Simulation summary

HSE06+BSE run on rubidium carbide RbC in No. 71 finished: binding energy of the lowest zero-momentum exciton = 1.654 eV, E_X (lowest bright state) = 3.562 eV, index of refraction n at a wavelength of 589 nm accounting for electron-hole attraction = 1.771
HSE06+BSE run on potassium barium molybdenum oxide K₂BaMo₂O₈ in No. 166 finished: binding energy of the lowest zero-momentum exciton = 2.614 eV, E_X (lowest bright state) = 3.729 eV, index of refraction n at a wavelength of 589 nm accounting for electron-hole attraction = 1.843
HSE06+BSE run on zincblende BeS in No. 216 (remark: doubtful: the k-points may have missed a band edge, or a crossing of bands) finished: binding energy of the lowest zero-momentum exciton = 0.377 eV
HSE06+BSE run on CaNa₂GeCl₆ in No. 146, -1.5% biaxial strain in the (0001) plane finished: binding energy of the lowest zero-momentum exciton = 0.920 eV, E_X (lowest bright state) = 4.217 eV, index of refraction n at a wavelength of 589 nm accounting for electron-hole attraction = 2.013
HSE06+BSE run on cubic ZrMnF₆ in No. 225, +1% biaxial strain in the (001) plane, other dimensions held finished: binding energy of the lowest zero-momentum exciton = 1.855 eV, index of refraction n at a wavelength of 589 nm accounting for electron-hole attraction = 1.437
HSE06+BSE run on barium titanium tin oxide Ba₃TiSn₂O₉ in No. 164 finished: binding energy of the lowest zero-momentum exciton = 0.605 eV, index of refraction n at a wavelength of 589 nm accounting for electron-hole attraction = 2.261
HSE06+BSE run on CsHO in No. 36 finished: binding energy of the lowest zero-momentum exciton = 0.729 eV, E_X (lowest bright state) = 4.751 eV, index of refraction n at a wavelength of 589 nm accounting for electron-hole attraction = 1.848
HSE06+BSE run on ordered Ba₀.₅Sr₀.₅F₂ in No. 129, 2 + 2 superlattice finished: binding energy of the lowest zero-momentum exciton = 1.356 eV, E_X (lowest bright state) = 7.465 eV, index of refraction n at a wavelength of 589 nm accounting for electron-hole attraction = 1.581
HSE06+BSE run on AlB₇N₈ in No. 156 finished: binding energy of the lowest zero-momentum exciton = 0.829 eV, E_X (lowest bright state) = 5.276 eV, index of refraction n at a wavelength of 589 nm accounting for electron-hole attraction = 2.152
HSE06+BSE run on TiAs₂O₆F₂ in No. 164 finished: binding energy of the lowest zero-momentum exciton = 1.233 eV, E_X (lowest bright state) = 3.684 eV, index of refraction n at a wavelength of 589 nm accounting for electron-hole attraction = 1.919
G0W0+BSE run on rubidium hafnium chloride Rb₂HfCl₆ in No. 164 finished: binding energy of the lowest zero-momentum exciton = 2.013 eV, E_X (lowest bright state) = 5.780 eV, index of refraction n at a wavelength of 589 nm accounting for electron-hole attraction = 1.714
HSE06+BSE run on lanthanum tantalum oxide LaTaO₄ in No. 36, +3% biaxial strain in the (100) plane (remark: doubtful) finished: binding energy of the lowest zero-momentum exciton = 0.475 eV, E_X (lowest bright state) = 4.920 eV, index of refraction n at a wavelength of 589 nm accounting for electron-hole attraction = 2.208
G0W0+BSE run on SbF₃ in No. 40, at 1.5 GPa finished: binding energy of the lowest zero-momentum exciton = 1.088 eV, index of refraction n at a wavelength of 589 nm accounting for electron-hole attraction = 1.810 [experiment: SbF3 (Ama2) at ambient pressure: refractive index 1.62 (at 589 nm, middle principal value)]
HSE06+BSE run on Rb3VO4 in P-43m finished: binding energy of the lowest zero-momentum exciton = 1.511 eV, E_X (lowest bright state) = 2.643 eV
HSE06+BSE run on MgCN₂ in No. 166, +2% biaxial strain in the (11-20) plane, other dimensions held finished: binding energy of the lowest zero-momentum exciton = 1.592 eV, index of refraction n at a wavelength of 589 nm accounting for electron-hole attraction = 1.922
HSE06+BSE run on SrTlFCl₂ in No. 11 finished: binding energy of the lowest zero-momentum exciton = 0.873 eV, E_X (lowest bright state) = 4.458 eV, index of refraction n at a wavelength of 589 nm accounting for electron-hole attraction = 1.925
HSE06+BSE run on AuPO₄ in No. 15 finished: binding energy of the lowest zero-momentum exciton = 1.847 eV, E_X (lowest bright state) = 2.836 eV
HSE06+BSE run on barium copper oxide BaCu₃O₄ in No. 65 finished: binding energy of the lowest zero-momentum exciton = 0.809 eV, E_X (lowest bright state) = 2.818 eV
HSE06+BSE run on zircon-type VLuO₄ in No. 141, -1.2% uniaxial strain along [001] (remark: doubtful) finished: binding energy of the lowest zero-momentum exciton = 1.042 eV, index of refraction n at a wavelength of 589 nm accounting for electron-hole attraction = 2.195
HSE06+BSE run on Y₂CN₂O₂ in No. 194 finished: binding energy of the lowest zero-momentum exciton = 0.728 eV, index of refraction n at a wavelength of 589 nm accounting for electron-hole attraction = 2.051
G0W0+BSE run on lanthanum aluminum fluoride LaAlF₆ in No. 225 (remark: doubtful) finished: binding energy of the lowest zero-momentum exciton = 3.065 eV, E_X (lowest bright state) = 8.595 eV, index of refraction n at a wavelength of 589 nm accounting for electron-hole attraction = 1.346
HSE06+BSE run on yttrium scandium fluoride YScF₆ in No. 225, on the lattice of YGaF6 finished: binding energy of the lowest zero-momentum exciton = 2.871 eV, E_X (lowest bright state) = 7.535 eV, index of refraction n at a wavelength of 589 nm accounting for electron-hole attraction = 1.510
HSE06+BSE run on Sr₂TeI₂ in No. 164, +1% biaxial strain in the (0001) plane finished: binding energy of the lowest zero-momentum exciton = 0.663 eV, E_X (lowest bright state) = 3.476 eV, index of refraction n at a wavelength of 589 nm accounting for electron-hole attraction = 2.377
HSE06+BSE run on thallium scandium fluoride TlScF₆ in No. 148, +3.6% uniaxial strain along [0001], other dimensions held finished: binding energy of the lowest zero-momentum exciton = 1.936 eV, E_X (lowest bright state) = 4.331 eV, index of refraction n at a wavelength of 589 nm accounting for electron-hole attraction = 1.677
HSE06+BSE run on BTaO₄ in No. 216 finished: binding energy of the lowest zero-momentum exciton = 1.861 eV, E_X (lowest bright state) = 4.822 eV, index of refraction n at a wavelength of 589 nm accounting for electron-hole attraction = 1.680
HSE06+BSE run on cesium rubidium calcium chloride CsRbCaCl₄ in No. 107 finished: binding energy of the lowest zero-momentum exciton = 1.083 eV, E_X (lowest bright state) = 5.335 eV, index of refraction n at a wavelength of 589 nm accounting for electron-hole attraction = 1.748
HSE06+BSE run on karrooite (MgTi2O5) in Cmcm finished: binding energy of the lowest zero-momentum exciton = 0.606 eV, index of refraction n at a wavelength of 589 nm accounting for electron-hole attraction = 2.303 [experiment: refractive index 2.23 (at 589 nm, greatest principal value)]
HSE06+BSE run on Li₂GeF₆ in No. 162 finished: binding energy of the lowest zero-momentum exciton = 2.829 eV, E_X (lowest bright state) = 6.589 eV, index of refraction n at a wavelength of 589 nm accounting for electron-hole attraction = 1.514
HSE06+BSE run on MoO3-II in P21/m, +3% biaxial strain in the (001) plane finished: binding energy of the lowest zero-momentum exciton = 1.583 eV, E_X (lowest bright state) = 3.716 eV, index of refraction n at a wavelength of 589 nm accounting for electron-hole attraction = 2.390 [experiment: unstrained MoO3 (Pnma): refractive index 2.3]
HSE06+BSE run on strontium lead fluoride SrPbF₆ in No. 148 finished: binding energy of the lowest zero-momentum exciton = 2.059 eV, E_X (lowest bright state) = 3.292 eV, index of refraction n at a wavelength of 589 nm accounting for electron-hole attraction = 1.733
HSE06+BSE run on magnesium zirconium titanium oxide MgZrTiO₅ in No. 36, at 8 GPa finished: binding energy of the lowest zero-momentum exciton = 0.980 eV, E_X (lowest bright state) = 4.209 eV, index of refraction n at a wavelength of 589 nm accounting for electron-hole attraction = 2.146
HSE06+BSE run on LaFClI in R3m, -1.5% biaxial strain in the (0001) plane (remark: doubtful) finished: binding energy of the lowest zero-momentum exciton = 0.833 eV, E_X (lowest bright state) = 3.227 eV, index of refraction n at a wavelength of 589 nm accounting for electron-hole attraction = 2.117